DFT results

| Formula | Space group | Method | Remark | Mean distance between the platinum site and the 12 closest atoms [Å] |
|---|---|---|---|---|
| FePd₄Pt₄ | C2/m, monoclinic | DFT (PBEsol) | - | 2.746 |
| MnCoPtAu6 | Cm | r2SCAN meta-GGA | - | 2.829 |
| FePt₃Pd₃ | Cm, monoclinic | DFT (PBEsol) | - | 2.739 |
| MoPtCo | P21/m | DFT (PBEsol) | - | 2.675 |
| MnPt₂ | C2/m, monoclinic | r2SCAN meta-GGA | - | 2.768 |
| MnFeCo2Pt6 | P21/m | DFT (PBEsol) | not the ground state | 2.695 |
| PtCu | C2, monoclinic | DFT (PBEsol) | - | 2.669 |
| Co₃PtNi₄ | Cm, monoclinic | DFT (PBEsol) | - | 2.540 |
| Pt₃Al₅ | C2/m, monoclinic | r2SCAN meta-GGA | - | 2.746 |
| FePtNi₄ | C2/m, monoclinic | DFT (PBEsol) | - | 2.543 |
| ZnPtAg₃ | Cm, monoclinic | r2SCAN meta-GGA | - | 2.838 |
| Fe₂Ir₄Pt₃ | C2/m, monoclinic | DFT (PBEsol) | not the ground state | 2.701 |
| Co3Pt8 | C2/m | DFT (PBEsol) | - | 2.714 |
| Co₂Pt₃Ni₃ | Pm, monoclinic | r2SCAN meta-GGA | - | 2.632 |